Computed values

According to DFT-PBEsol, the (1 0 1) face of LaTaO4 (lanthanum orthotantalate) [I4_1/a] (14.6 Å thick film) has a conduction band minimum below the vacuum level of 1.09 eV.

At the DFT-PBEsol level, the (1 1 0) face of AlN (aluminium nitride) [P4_2/mnm] (16.8 Å thick film) shows a conduction band minimum below the vacuum level of 3.36 eV. In the lab, AlN (P63mc) shows an electron affinity of 1.9 eV.

According to DFT-PBEsol, the (110) surface of Fr4HfTe4 [I-42m] (10.9 Å film) has a conduction band minimum below the vacuum level of 2.03 eV.

At the HISS level, a (0 1 0)-oriented PdBaCl4 surface [Pbcn] (6.2 Å thick film) shows a conduction band minimum below the vacuum level of 3.70 eV.

According to WC, a two-dimensional crystal of SnHf2S4Se2 [Cm] (2-layer slab) (remark: doubtful) has a conduction band minimum below the vacuum level of 5.41 eV.

At the DFT-PBEsol level, the (100) surface of Cs2Sb [Pnma] (16.0 Å film) shows a conduction band minimum below the vacuum level of 1.34 eV.

According to WC, the (010) surface of BeCd2SeTe2 [Imm2] (8.5 Å film) has a conduction band minimum below the vacuum level of 3.86 eV.

According to DFT-r2SCAN, a (11-20)-oriented AgLiC2 surface [P-6m2] (5.6 Å thick film) has a conduction band minimum below the vacuum level of 3.81 eV.

At the DFT-r2SCAN level, a (1 0 0)-oriented GaBaLiP2 surface [C2/m] (21.6 Å thick film) shows a conduction band minimum below the vacuum level of 2.57 eV.

According to PBEsol+D3(BJ), the (010) surface of LaSbP2 [Cm] (11.9 Å film) has a conduction band minimum below the vacuum level of 4.25 eV.

According to DFT-r2SCAN, a (1 1 0)-oriented AlGaNP surface [Pmc2_1] (9.1 Å thick film) has a conduction band minimum below the vacuum level of 3.68 eV.

At the DFT-HSE06 level, a two-dimensional crystal of Re2SSeTe2 shows a conduction band minimum below the vacuum level of 3.71 eV.

According to N12, a sheet of In2HfSe3 [P21/m] (1 layer) has a conduction band minimum below the vacuum level of 3.33 eV.

According to DFT-r2SCAN, the (10-10) surface of SrThCl6 [R-3] (9.8 Å film) has a conduction band minimum below the vacuum level of 4.05 eV.

According to rMS-RPBEl, a (0 1 0)-oriented Al2Ga2AsSb3 surface [Cm] (6.4 Å thick film) has a conduction band minimum below the vacuum level of 4.67 eV.

At the HLE16 level, a two-dimensional crystal of Ga6Te3SeS2 [Cm] (1 layer thick) (remark: doubtful) shows a conduction band minimum below the vacuum level of 4.43 eV.